Calculated properties

r2SCAN on HSE06 geometries predicts that Cd_Al in 2H-aluminum nitride (charge 0, spin 1/2, about C3v symmetry, nucleus: N with 3 Al at 1.83 to 1.87 Å and 1 Cd at 2.12 Å, 3.49 Å from the atom with the most spin, mean of 3 alike) has a C_Q(¹⁴N) of 1.20 MHz and an atomic spin population (Voronoi partitioning) of 0.063 electrons.

r2SCAN on HSE06 geometries predicts that In_Ga–Fe_Ga in wurtzite gallium nitride (space group P63mc) (charge +1, spin 2, about Cs symmetry, nucleus: N with 1 Fe at 1.94 Å and 3 Ga at 1.98 to 1.99 Å, 1.94 Å from the atom with the most spin) has a C_Q(¹⁴N) of 0.67 MHz and an atomic spin population (Voronoi partitioning) of 0.118 electrons.